With r2SCAN meta-GGA, we obtain for AlTa3(PO4)6 (space group R3) a highest polar LO phonon frequency of 1335 cm⁻¹.